Relaxed structures from a DFT study of an adlayer of acac on Rh(100)

They can include metastable forms and reference structures, such as a clean host or a free molecule. Learned potentials proposed many of the starting structures, and made any amorphous part.

A slab (C25H35O10Rh125), relaxed in rev-vdW-DF2 with the first 75 atoms held:
195
Lattice="13.4753 0 0 0 13.4753 0 0 0 27.5" pbc="T T F"
Rh 0 0 6
Rh 2.695 0 6
Rh 5.39 0 6
Rh 8.085 0 6
Rh 10.78 0 6
Rh 0 2.695 6
Rh 2.695 2.695 6
Rh 5.39 2.695 6
Rh 8.085 2.695 6
Rh 10.78 2.695 6
Rh 0 5.39 6
Rh 2.695 5.39 6
Rh 5.39 5.39 6
Rh 8.085 5.39 6
Rh 10.78 5.39 6
Rh 0 8.085 6
Rh 2.695 8.085 6
Rh 5.39 8.085 6
Rh 8.085 8.085 6
Rh 10.78 8.085 6
Rh 0 10.78 6
Rh 2.695 10.78 6
Rh 5.39 10.78 6
Rh 8.085 10.78 6
Rh 10.78 10.78 6
Rh 1.348 1.348 7.906
Rh 4.043 1.348 7.906
Rh 6.738 1.348 7.906
Rh 9.433 1.348 7.906
Rh 12.128 1.348 7.906
Rh 1.348 4.043 7.906
Rh 4.043 4.043 7.906
Rh 6.738 4.043 7.906
Rh 9.433 4.043 7.906
Rh 12.128 4.043 7.906
Rh 1.348 6.738 7.906
Rh 4.043 6.738 7.906
Rh 6.738 6.738 7.906
Rh 9.433 6.738 7.906
Rh 12.128 6.738 7.906
Rh 1.348 9.433 7.906
Rh 4.043 9.433 7.906
Rh 6.738 9.433 7.906
Rh 9.433 9.433 7.906
Rh 12.128 9.433 7.906
Rh 1.348 12.128 7.906
Rh 4.043 12.128 7.906
Rh 6.738 12.128 7.906
Rh 9.433 12.128 7.906
Rh 12.128 12.128 7.906
Rh 0 0 9.811
Rh 2.695 0 9.811
Rh 5.39 0 9.811
Rh 8.085 0 9.811
Rh 10.78 0 9.811
Rh 0 2.695 9.811
Rh 2.695 2.695 9.811
Rh 5.39 2.695 9.811
Rh 8.085 2.695 9.811
Rh 10.78 2.695 9.811
Rh 0 5.39 9.811
Rh 2.695 5.39 9.811
Rh 5.39 5.39 9.811
Rh 8.085 5.39 9.811
Rh 10.78 5.39 9.811
Rh 0 8.085 9.811
Rh 2.695 8.085 9.811
Rh 5.39 8.085 9.811
Rh 8.085 8.085 9.811
Rh 10.78 8.085 9.811
Rh 0 10.78 9.811
Rh 2.695 10.78 9.811
Rh 5.39 10.78 9.811
Rh 8.085 10.78 9.811
Rh 10.78 10.78 9.811
Rh 4.077 1.343 11.727
Rh 6.743 1.343 11.719
Rh 9.416 1.329 11.737
Rh 1.349 1.356 11.707
Rh 12.118 1.361 11.702
Rh 1.339 4.009 11.732
Rh 6.747 4.062 11.703
Rh 12.136 4.06 11.739
Rh 1.355 6.73 11.709
Rh 4.042 6.746 11.699
Rh 6.747 6.743 11.708
Rh 9.425 6.73 11.706
Rh 12.146 6.737 11.702
Rh 9.429 9.425 11.729
Rh 4.045 9.462 11.748
Rh 6.736 9.454 11.686
Rh 1.356 12.101 11.718
Rh 6.74 12.143 11.723
Rh 9.456 12.139 11.728
Rh 12.129 12.092 11.73
Rh 4.025 12.151 11.749
Rh 4.042 4.047 11.768
Rh 9.412 4.033 11.761
Rh 1.35 9.421 11.766
Rh 12.132 9.411 11.765
Rh 10.818 5.348 13.541
Rh 5.398 8.129 13.506
Rh 8.118 10.776 13.519
Rh 0.004 13.444 13.471
Rh 2.713 2.7 13.596
Rh 8.103 2.692 13.604
Rh 10.691 2.704 13.574
Rh 5.348 2.758 13.557
Rh 2.745 5.386 13.611
Rh 5.364 5.441 13.567
Rh 13.45 5.38 13.617
Rh 2.728 8.079 13.613
Rh 8.059 8.137 13.619
Rh 10.755 8.117 13.582
Rh 13.458 8.069 13.59
Rh 2.709 10.788 13.603
Rh 5.426 10.754 13.586
Rh 10.787 10.8 13.553
Rh 2.689 13.456 13.573
Rh 5.384 0.14 13.748
Rh 10.876 0.076 13.676
Rh 8.19 5.394 13.737
Rh 0.002 10.788 13.692
Rh 8.137 13.453 13.655
Rh 0.103 2.688 13.77
O 11.947 2.423 15.145
O 10.49 6.648 15.128
O 2.216 1.283 15.177
O 6.633 2.473 15.164
O 6.593 5.909 15.197
O 5.846 12.023 15.201
C 13.341 0.548 15.431
C 1.365 5.476 15.403
C 9.204 6.265 15.441
C 11.951 1.06 15.452
C 6.237 1.185 15.47
C 0.919 1.632 15.498
O 0.003 7.486 15.546
C 7.402 0.258 15.614
C 2.675 6.137 15.621
C 6.904 7.18 15.555
O 2.79 7.455 15.559
C 8.307 7.453 15.589
H 0.544 9.495 15.59
C 7.104 12.338 15.582
C 0.1 6.181 15.672
O 2.736 10.903 15.651
H 1.348 4.466 15.804
H 10.844 10.12 15.829
C 0.401 10.548 15.897
H 7.875 10.349 15.995
H 4.896 7.907 16.071
H 0.034 13.149 16.076
H 8.232 0.603 16.243
H 8.68 8.274 16.219
H 9.835 4.387 16.327
C 1.684 11.056 16.348
H 4.353 1.805 16.35
H 4.635 5.66 16.433
C 5.937 7.937 16.427
H 11.847 8.78 16.424
H 10.095 1.312 16.492
H 12.357 4.564 16.471
H 6.247 8.985 16.523
C 7.833 11.351 16.451
C 11.03 0.749 16.611
C 5.215 1.171 16.596
H 3.458 4.341 16.551
C 9.168 5.23 16.559
C 3.58 5.431 16.614
H 8.15 4.844 16.704
C 11.527 9.804 16.653
C 12.68 10.779 16.73
H 8.856 11.69 16.654
H 10.826 13.15 16.699
H 4.852 0.152 16.787
C 0.916 2.348 16.843
C 12.71 5.565 16.755
H 1.754 3.051 16.936
H 11.847 6.21 16.94
H 13.444 2.861 17.04
H 5.956 7.476 17.434
H 7.285 11.267 17.41
H 5.698 1.56 17.512
H 9.507 5.703 17.5
O 12.591 11.757 17.485
H 11.516 1.06 17.555
H 1.054 1.579 17.626
H 3.314 5.764 17.634
H 10.958 9.853 17.592
H 1.736 12.794 17.585
H 13.304 5.477 17.682
C 1.925 11.711 17.678
H 2.982 11.572 17.941
H 1.256 11.338 18.461

A slab (C25H35O10Rh125), relaxed in rev-vdW-DF2 with the first 75 atoms held:
195
Lattice="13.4753 0 0 0 13.4753 0 0 0 27.5" pbc="T T F"
Rh 0 0 6
Rh 2.695 0 6
Rh 5.39 0 6
Rh 8.085 0 6
Rh 10.78 0 6
Rh 0 2.695 6
Rh 2.695 2.695 6
Rh 5.39 2.695 6
Rh 8.085 2.695 6
Rh 10.78 2.695 6
Rh 0 5.39 6
Rh 2.695 5.39 6
Rh 5.39 5.39 6
Rh 8.085 5.39 6
Rh 10.78 5.39 6
Rh 0 8.085 6
Rh 2.695 8.085 6
Rh 5.39 8.085 6
Rh 8.085 8.085 6
Rh 10.78 8.085 6
Rh 0 10.78 6
Rh 2.695 10.78 6
Rh 5.39 10.78 6
Rh 8.085 10.78 6
Rh 10.78 10.78 6
Rh 1.348 1.348 7.906
Rh 4.043 1.348 7.906
Rh 6.738 1.348 7.906
Rh 9.433 1.348 7.906
Rh 12.128 1.348 7.906
Rh 1.348 4.043 7.906
Rh 4.043 4.043 7.906
Rh 6.738 4.043 7.906
Rh 9.433 4.043 7.906
Rh 12.128 4.043 7.906
Rh 1.348 6.738 7.906
Rh 4.043 6.738 7.906
Rh 6.738 6.738 7.906
Rh 9.433 6.738 7.906
Rh 12.128 6.738 7.906
Rh 1.348 9.433 7.906
Rh 4.043 9.433 7.906
Rh 6.738 9.433 7.906
Rh 9.433 9.433 7.906
Rh 12.128 9.433 7.906
Rh 1.348 12.128 7.906
Rh 4.043 12.128 7.906
Rh 6.738 12.128 7.906
Rh 9.433 12.128 7.906
Rh 12.128 12.128 7.906
Rh 0 0 9.811
Rh 2.695 0 9.811
Rh 5.39 0 9.811
Rh 8.085 0 9.811
Rh 10.78 0 9.811
Rh 0 2.695 9.811
Rh 2.695 2.695 9.811
Rh 5.39 2.695 9.811
Rh 8.085 2.695 9.811
Rh 10.78 2.695 9.811
Rh 0 5.39 9.811
Rh 2.695 5.39 9.811
Rh 5.39 5.39 9.811
Rh 8.085 5.39 9.811
Rh 10.78 5.39 9.811
Rh 0 8.085 9.811
Rh 2.695 8.085 9.811
Rh 5.39 8.085 9.811
Rh 8.085 8.085 9.811
Rh 10.78 8.085 9.811
Rh 0 10.78 9.811
Rh 2.695 10.78 9.811
Rh 5.39 10.78 9.811
Rh 8.085 10.78 9.811
Rh 10.78 10.78 9.811
Rh 1.353 1.321 11.715
Rh 6.738 1.344 11.707
Rh 9.456 1.342 11.735
Rh 12.132 1.311 11.734
Rh 4.016 1.358 11.736
Rh 9.45 4.039 11.716
Rh 1.346 4.051 11.708
Rh 4.05 4.054 11.691
Rh 6.754 4.052 11.698
Rh 12.126 4.06 11.703
Rh 1.347 6.705 11.734
Rh 6.742 6.749 11.712
Rh 12.132 6.756 11.742
Rh 1.356 9.425 11.709
Rh 4.042 9.435 11.7
Rh 6.745 9.434 11.714
Rh 9.424 9.429 11.709
Rh 12.144 9.432 11.702
Rh 6.733 12.144 11.705
Rh 4.056 6.732 11.787
Rh 9.398 6.725 11.779
Rh 1.349 12.116 11.771
Rh 9.412 12.139 11.759
Rh 12.128 12.105 11.768
Rh 4.048 12.155 11.756
Rh 0.011 2.664 13.472
Rh 8.143 2.686 13.526
Rh 10.815 8.046 13.543
Rh 5.391 10.812 13.513
Rh 2.712 0.01 13.612
Rh 8.153 0.009 13.638
Rh 10.802 0.023 13.563
Rh 5.348 0.053 13.585
Rh 2.696 2.674 13.567
Rh 5.438 2.752 13.559
Rh 2.731 5.389 13.602
Rh 5.38 5.403 13.595
Rh 8.07 5.363 13.624
Rh 10.683 5.398 13.582
Rh 2.752 8.08 13.613
Rh 5.368 8.119 13.581
Rh 13.455 8.073 13.613
Rh 2.726 10.773 13.614
Rh 8.059 10.819 13.615
Rh 10.757 10.815 13.59
Rh 13.456 10.761 13.59
Rh 0.005 0.008 13.696
Rh 10.896 2.779 13.693
Rh 0.117 5.382 13.763
Rh 8.185 8.076 13.752
O 11.964 5.143 15.132
O 10.492 9.34 15.133
O 2.227 3.972 15.173
O 6.557 4.79 15.201
O 6.588 8.614 15.211
O 6.659 0.298 15.292
C 13.344 3.255 15.431
C 6.243 3.437 15.393
C 1.378 8.161 15.401
C 9.205 8.961 15.449
C 7.49 2.62 15.508
C 11.959 3.783 15.46
C 0.932 4.33 15.496
O 0.01 10.165 15.541
C 2.681 8.834 15.625
C 6.907 9.889 15.55
C 8.311 10.15 15.586
O 2.786 10.153 15.561
H 0.595 12.177 15.596
O 2.739 0.165 15.661
C 7.552 1.178 15.699
C 0.107 8.859 15.664
H 1.368 7.151 15.801
H 11.035 12.402 15.812
C 0.415 13.226 15.898
H 4.908 10.654 16.047
H 0.026 2.377 16.076
H 8.277 3.14 16.075
H 8.686 10.981 16.2
H 4.298 3.843 16.28
H 9.828 7.085 16.346
C 1.68 0.295 16.352
C 5.951 10.684 16.401
H 4.893 2.177 16.526
C 5.193 3.235 16.472
H 10.079 3.965 16.497
H 3.5 7.046 16.541
H 12.37 7.236 16.457
H 4.637 8.403 16.467
H 6.28 11.729 16.458
C 9.167 7.933 16.574
C 3.587 8.137 16.623
H 8.648 13.051 16.631
C 8.513 0.658 16.738
H 9.489 1.152 16.67
C 11.071 3.519 16.654
H 8.148 7.556 16.727
C 12.714 8.239 16.743
C 12.692 13.42 16.74
C 0.94 5.049 16.84
H 12.061 11.346 16.778
C 11.626 12.353 16.754
H 10.997 2.449 16.871
H 1.792 5.734 16.931
H 11.845 8.878 16.919
H 0.004 5.581 17.036
O 12.555 0.954 17.446
H 5.624 3.532 17.448
H 5.962 10.251 17.421
H 11.526 3.995 17.544
H 9.513 8.412 17.51
H 1.726 2.041 17.579
H 1.061 4.279 17.623
H 3.292 8.447 17.644
H 10.954 12.529 17.603
H 8.095 0.866 17.741
C 1.899 0.957 17.683
H 13.303 8.157 17.674
H 2.949 0.811 17.97
H 1.213 0.595 18.456

A slab (C25H35O10Rh125), relaxed in rev-vdW-DF2 with the first 75 atoms held:
195
Lattice="13.4753 0 0 0 13.4753 0 0 0 27.5" pbc="T T F"
Rh 0 0 6
Rh 2.695 0 6
Rh 5.39 0 6
Rh 8.085 0 6
Rh 10.78 0 6
Rh 0 2.695 6
Rh 2.695 2.695 6
Rh 5.39 2.695 6
Rh 8.085 2.695 6
Rh 10.78 2.695 6
Rh 0 5.39 6
Rh 2.695 5.39 6
Rh 5.39 5.39 6
Rh 8.085 5.39 6
Rh 10.78 5.39 6
Rh 0 8.085 6
Rh 2.695 8.085 6
Rh 5.39 8.085 6
Rh 8.085 8.085 6
Rh 10.78 8.085 6
Rh 0 10.78 6
Rh 2.695 10.78 6
Rh 5.39 10.78 6
Rh 8.085 10.78 6
Rh 10.78 10.78 6
Rh 1.348 1.348 7.906
Rh 4.043 1.348 7.906
Rh 6.738 1.348 7.906
Rh 9.433 1.348 7.906
Rh 12.128 1.348 7.906
Rh 1.348 4.043 7.906
Rh 4.043 4.043 7.906
Rh 6.738 4.043 7.906
Rh 9.433 4.043 7.906
Rh 12.128 4.043 7.906
Rh 1.348 6.738 7.906
Rh 4.043 6.738 7.906
Rh 6.738 6.738 7.906
Rh 9.433 6.738 7.906
Rh 12.128 6.738 7.906
Rh 1.348 9.433 7.906
Rh 4.043 9.433 7.906
Rh 6.738 9.433 7.906
Rh 9.433 9.433 7.906
Rh 12.128 9.433 7.906
Rh 1.348 12.128 7.906
Rh 4.043 12.128 7.906
Rh 6.738 12.128 7.906
Rh 9.433 12.128 7.906
Rh 12.128 12.128 7.906
Rh 0 0 9.811
Rh 2.695 0 9.811
Rh 5.39 0 9.811
Rh 8.085 0 9.811
Rh 10.78 0 9.811
Rh 0 2.695 9.811
Rh 2.695 2.695 9.811
Rh 5.39 2.695 9.811
Rh 8.085 2.695 9.811
Rh 10.78 2.695 9.811
Rh 0 5.39 9.811
Rh 2.695 5.39 9.811
Rh 5.39 5.39 9.811
Rh 8.085 5.39 9.811
Rh 10.78 5.39 9.811
Rh 0 8.085 9.811
Rh 2.695 8.085 9.811
Rh 5.39 8.085 9.811
Rh 8.085 8.085 9.811
Rh 10.78 8.085 9.811
Rh 0 10.78 9.811
Rh 2.695 10.78 9.811
Rh 5.39 10.78 9.811
Rh 8.085 10.78 9.811
Rh 10.78 10.78 9.811
Rh 1.342 1.333 11.743
Rh 4.024 1.345 11.687
Rh 6.751 1.354 11.694
Rh 9.397 1.358 11.721
Rh 12.105 1.38 11.724
Rh 4.021 4.036 11.717
Rh 6.729 4.049 11.721
Rh 9.45 4.008 11.74
Rh 1.359 4.08 11.739
Rh 4.061 6.695 11.741
Rh 6.741 6.727 11.711
Rh 9.41 6.735 11.71
Rh 1.329 6.758 11.709
Rh 12.107 6.753 11.711
Rh 6.714 9.413 11.717
Rh 12.144 9.42 11.726
Rh 1.355 9.455 11.721
Rh 4.081 9.461 11.73
Rh 9.417 9.456 11.715
Rh 1.306 12.137 11.705
Rh 4.02 12.138 11.713
Rh 6.76 12.076 11.742
Rh 9.454 12.148 11.739
Rh 12.152 4.047 11.75
Rh 12.1 12.158 11.751
Rh 5.375 0.03 13.495
Rh 2.683 2.698 13.54
Rh 5.342 2.656 13.495
Rh 10.864 5.437 13.532
Rh 2.675 8.119 13.493
Rh 8.037 8.071 13.504
Rh 0.085 10.838 13.542
Rh 2.766 0.034 13.64
Rh 10.691 0.028 13.577
Rh 13.467 2.747 13.613
Rh 5.478 5.355 13.632
Rh 13.449 5.4 13.585
Rh 8.126 5.45 13.624
Rh 5.297 8.014 13.647
Rh 10.721 8.074 13.616
Rh 2.679 10.741 13.567
Rh 8.18 10.749 13.625
Rh 10.806 10.864 13.648
Rh 7.972 13.419 13.643
Rh 13.288 0.034 13.729
Rh 7.999 2.627 13.671
Rh 2.578 5.376 13.749
Rh 10.703 2.855 13.831
Rh 13.423 8.257 13.801
Rh 5.318 10.72 13.758
O 1.37 0.379 15.117
O 4.147 5.692 15.131
O 12.322 10.604 15.147
O 6.891 11.109 15.142
O 3.171 12.036 15.14
O 11.057 1.262 15.216
O 9.63 5.24 15.15
O 0.414 6.716 15.177
O 6.957 4.878 15.258
O 9.654 10.222 15.286
C 6.847 12.464 15.448
C 12.359 0.896 15.489
C 9.824 3.929 15.547
C 1.726 6.385 15.463
C 4.131 7.04 15.458
C 2.734 7.518 15.461
C 9.953 8.931 15.546
C 12.527 9.295 15.535
C 4.469 11.719 15.456
C 5.433 12.888 15.459
C 1.219 1.639 15.569
C 13.322 2.058 15.594
C 7.244 3.591 15.561
C 11.318 8.46 15.628
C 8.603 3.113 15.659
H 7.885 8.349 15.837
H 5.177 3.027 15.888
H 5.155 0.251 16.118
H 2.506 8.379 16.108
H 3.256 1.674 16.24
H 8.746 2.192 16.232
H 11.46 7.512 16.158
H 13.052 2.887 16.259
C 8.876 8.209 16.318
C 6.16 2.954 16.396
H 6.034 6.81 16.433
H 9.085 7.136 16.409
H 8.813 12.478 16.363
C 2.278 2.068 16.547
H 0.903 9.821 16.516
H 11.695 12.547 16.453
H 6.375 1.905 16.62
H 2.342 3.152 16.65
H 11.662 4.454 16.555
H 1.003 4.724 16.645
C 5.093 7.355 16.585
H 3.796 10.026 16.629
C 7.791 12.818 16.58
C 12.387 13.378 16.642
C 1.735 5.539 16.728
H 5.303 8.426 16.661
C 13.455 9.267 16.738
C 4.481 10.879 16.724
H 7.808 0.423 16.768
C 10.73 3.909 16.767
H 13.391 12.964 16.8
H 2.732 5.134 16.942
H 0.217 8.239 17.035
H 5.489 10.521 16.965
H 10.954 2.882 17.083
H 6.075 3.518 17.344
H 8.8 8.663 17.324
H 2.024 1.636 17.535
H 4.649 7.021 17.544
H 7.447 12.314 17.504
H 12.067 0.43 17.561
H 10.208 4.424 17.593
H 1.432 6.183 17.575
H 12.945 9.77 17.579
H 4.12 11.514 17.555

A slab (C30H42O12Rh125), relaxed in rev-vdW-DF2 with the first 75 atoms held:
209
Lattice="13.4753 0 0 0 13.4753 0 0 0 27.5" pbc="T T F"
Rh 0 0 6
Rh 2.695 0 6
Rh 5.39 0 6
Rh 8.085 0 6
Rh 10.78 0 6
Rh 0 2.695 6
Rh 2.695 2.695 6
Rh 5.39 2.695 6
Rh 8.085 2.695 6
Rh 10.78 2.695 6
Rh 0 5.39 6
Rh 2.695 5.39 6
Rh 5.39 5.39 6
Rh 8.085 5.39 6
Rh 10.78 5.39 6
Rh 0 8.085 6
Rh 2.695 8.085 6
Rh 5.39 8.085 6
Rh 8.085 8.085 6
Rh 10.78 8.085 6
Rh 0 10.78 6
Rh 2.695 10.78 6
Rh 5.39 10.78 6
Rh 8.085 10.78 6
Rh 10.78 10.78 6
Rh 1.348 1.348 7.906
Rh 4.043 1.348 7.906
Rh 6.738 1.348 7.906
Rh 9.433 1.348 7.906
Rh 12.128 1.348 7.906
Rh 1.348 4.043 7.906
Rh 4.043 4.043 7.906
Rh 6.738 4.043 7.906
Rh 9.433 4.043 7.906
Rh 12.128 4.043 7.906
Rh 1.348 6.738 7.906
Rh 4.043 6.738 7.906
Rh 6.738 6.738 7.906
Rh 9.433 6.738 7.906
Rh 12.128 6.738 7.906
Rh 1.348 9.433 7.906
Rh 4.043 9.433 7.906
Rh 6.738 9.433 7.906
Rh 9.433 9.433 7.906
Rh 12.128 9.433 7.906
Rh 1.348 12.128 7.906
Rh 4.043 12.128 7.906
Rh 6.738 12.128 7.906
Rh 9.433 12.128 7.906
Rh 12.128 12.128 7.906
Rh 0 0 9.811
Rh 2.695 0 9.811
Rh 5.39 0 9.811
Rh 8.085 0 9.811
Rh 10.78 0 9.811
Rh 0 2.695 9.811
Rh 2.695 2.695 9.811
Rh 5.39 2.695 9.811
Rh 8.085 2.695 9.811
Rh 10.78 2.695 9.811
Rh 0 5.39 9.811
Rh 2.695 5.39 9.811
Rh 5.39 5.39 9.811
Rh 8.085 5.39 9.811
Rh 10.78 5.39 9.811
Rh 0 8.085 9.811
Rh 2.695 8.085 9.811
Rh 5.39 8.085 9.811
Rh 8.085 8.085 9.811
Rh 10.78 8.085 9.811
Rh 0 10.78 9.811
Rh 2.695 10.78 9.811
Rh 5.39 10.78 9.811
Rh 8.085 10.78 9.811
Rh 10.78 10.78 9.811
Rh 1.367 1.342 11.711
Rh 9.422 1.321 11.723
Rh 12.163 1.337 11.728
Rh 4.063 1.372 11.729
Rh 6.739 1.358 11.748
Rh 1.377 4.034 11.703
Rh 6.73 4.031 11.737
Rh 12.14 4.027 11.69
Rh 9.445 4.059 11.7
Rh 1.351 6.749 11.7
Rh 4.081 6.742 11.725
Rh 6.765 6.698 11.736
Rh 9.421 6.747 11.697
Rh 12.087 6.726 11.729
Rh 1.319 9.419 11.729
Rh 4.019 9.419 11.726
Rh 6.742 9.434 11.71
Rh 9.444 9.438 11.742
Rh 12.118 9.449 11.729
Rh 1.333 12.119 11.727
Rh 6.723 12.118 11.736
Rh 9.449 12.109 11.73
Rh 4.056 4.063 11.798
Rh 4.059 12.151 11.769
Rh 12.114 12.152 11.765
Rh 10.823 2.703 13.476
Rh 0.004 5.372 13.456
Rh 2.681 10.774 13.515
Rh 5.364 0.029 13.616
Rh 8.132 -0.001 13.564
Rh 10.772 0.026 13.63
Rh 0.004 2.714 13.583
Rh 8.198 2.718 13.636
Rh 2.684 5.38 13.585
Rh 5.393 5.416 13.643
Rh 8.113 5.366 13.571
Rh 2.707 8.127 13.586
Rh 5.356 8.109 13.633
Rh 8.097 8.065 13.577
Rh 10.67 8.071 13.56
Rh 5.373 10.799 13.595
Rh 8.089 10.758 13.555
Rh 13.469 10.754 13.588
Rh 2.676 13.453 13.63
Rh 13.461 13.457 13.601
Rh 2.685 2.735 13.651
Rh 5.405 2.743 13.656
Rh 0.088 8.059 13.71
Rh 10.757 10.819 13.677
Rh 10.894 5.463 13.826
H 6.883 1.04 14.908
O 11.963 7.798 15.1
O 9.319 4.826 15.187
O 2.225 6.727 15.151
C 9.236 3.446 15.415
C 13.375 5.959 15.429
C 0.921 7.071 15.448
C 6.654 8.046 15.377
H 11.042 9.641 15.367
C 2.499 1.355 15.499
O 0.509 2.757 15.55
C 10.641 2.879 15.514
C 11.976 6.456 15.501
O 5.555 10.211 15.522
O 7.851 12.407 15.475
O 0.483 0.005 15.556
C 1.807 0.065 15.62
H 7.548 8.68 15.61
C 5.428 8.893 15.61
O 13.41 10.685 15.614
C 6.189 0.518 15.659
O 10.652 0.467 15.713
C 1.833 2.659 15.653
O 5.944 5.771 15.686
O 5.344 2.672 15.761
H 3.497 1.332 15.924
H 11.322 3.649 15.905
C 11.066 10.607 15.94
H 0.121 5.051 16.014
C 6.658 6.746 16.056
C 10.919 1.602 16.184
H 2.115 11.49 16.209
C 6.851 12.824 16.154
C 5.574 1.579 16.384
H 2.104 4.654 16.445
C 12.403 10.843 16.382
H 3.565 12.524 16.39
H 7.355 3.609 16.494
H 1.454 8.908 16.48
H 3.502 9.063 16.498
C 2.472 12.491 16.492
C 8.344 3.149 16.61
C 2.46 3.635 16.631
H 3.554 3.634 16.56
H 4.144 7.4 16.564
C 4.408 8.461 16.635
H 8.232 2.062 16.739
H 10.219 6.778 16.706
C 0.894 7.984 16.665
C 11.206 6.31 16.8
O 9.006 9.813 16.779
C 9.909 10.662 16.845
H 13.344 8.257 16.937
H 11.081 5.261 17.096
H 8.306 5.915 17.099
H 12.703 1.897 17.239
C 7.462 6.591 17.312
H 6.987 11.125 17.429
C 6.495 12.103 17.417
H 9.22 12.587 17.357
C 11.649 1.673 17.492
H 8.821 3.556 17.524
H 1.361 7.442 17.508
H 5.407 11.974 17.5
H 11.764 6.83 17.6
H 4.815 8.677 17.642
H 2.197 12.667 17.551
H 2.159 3.344 17.656
H 7.851 7.553 17.669
C 12.818 11.144 17.804
C 5.302 1.568 17.863
C 9.775 11.782 17.857
H 12.899 12.234 17.94
H 11.603 0.715 18.023
H 0.345 10.724 17.955
H 4.665 0.718 18.149
H 11.272 2.489 18.126
H 6.839 6.109 18.082
H 4.815 2.506 18.155
H 10.723 12.213 18.179
H 6.836 12.69 18.287
H 6.247 1.471 18.422
H 12.133 10.73 18.553
H 9.201 11.427 18.723
